crystal	case	theory	remark	center of gravity of the zirconium d level in the conduction band referenced to the valence band maximum [eV]	conduction-band Zr d-level bottom (VBM set to zero) [eV]	E_top − E_VBM for the Zr d level in the conduction band [eV]	filling factor of the Zr d level inside the conduction band (CB) [%]	Zr character of the Zr d level in the conduction band [%]
Zn2SnO4 (P4122) with Zr on 12.5% of the Zn sites (3.1×10²¹ cm⁻³)	periodic array of neutral dopants, site beside 4 O, at the undoped r2SCAN lattice, site symmetry 1, no spin-orbit coupling	DFT-r2SCAN	not checked against measurements; the host is distorted throughout the cell; another form is close in energy, and other methods may prefer it	5.59	4.03	8.51	0.0	44